Calculated properties

β-silicon nitride, C-Ge pair (C$_{\mathrm{Si}}$–Ge$_{\mathrm{Si}}$), q = +1, S = 1/2, approximately C1 symmetry by HSE06 => net spin on all the C atoms 0.00 electrons, net spin on all the Ge atoms 0.00 electrons, net spin on all the N atoms 0.98 electrons, net spin on all the Si atoms 0.02 electrons
monoclinic ZrO2 [P21/c], C on O's site next to Sr on Zr's site, charge -1, spin 1/2, on the O site with 3 Zr at a mean 2.09 Å, about C1 symmetry by HSE06 => net spin on all the C atoms 0.70 electrons, net spin on all the O atoms 0.22 electrons, net spin on all the Sr atoms 0.00 electrons, net spin on all the Zr atoms 0.08 electrons
4H-silicon carbide, C-Cl pair (C$_{\mathrm{Si}}$–Cl$_{\mathrm{C}}$), 4H phase, S = 1/2 center at the Si h site and C k site, net charge +2 e, local symmetry close to Cs by DD-PBE0 on HSE06 geometries => net spin on all the C atoms 0.69 electrons, net spin on all the Cl atoms 0.02 electrons, net spin on all the Si atoms 0.29 electrons
diamond (carbon), Sn–vacancy pair (Sn$_{\mathrm{C}}$–Va$_{\mathrm{C}}$), q = +1, S = 1/2, ~C_2h by r2SCAN on HSE06 geometries => net spin on all the C atoms 1.00 electrons, net spin on all the Sn atoms 0.00 electrons